Calculated properties

We ran LAK on Ni substituting for Ge in quartz-type germanium(IV) oxide (doped with 16.7% nickel) and found that its cell spin magnetic moment is 4 Bohr magnetons and its largest local spin magnetic moment μ_spin is 2.113 Bohr magnetons.
We ran HSE06 on a neutral Ti vacancy (site 1 of 2) in Ti4CrN5 (R-3m) (40-atom cell) and found that its cell spin magnetic moment is 8.166 Bohr magnetons and its largest local spin magnetic moment μ_spin is 2.408 Bohr magnetons.
We ran PBEsol on C substituting for O (site 1 of 3) in Ba₅Co₅O₁₄ (P3̄m1, no. 164) (sublattice concentration 1/14) and found that its cell spin magnetic moment is 7 Bohr magnetons and its largest local spin magnetic moment μ_spin is 2.575 Bohr magnetons.
When Zn substituting for In in InGa₅P₃As₃ (P3m1, no. 156) (sublattice concentration 1/4) is calculated with PBEsol (remark: doubtful), the cell spin magnetic moment is 0.556 Bohr magnetons and the largest local spin magnetic moment μ_spin is 0.055 Bohr magnetons.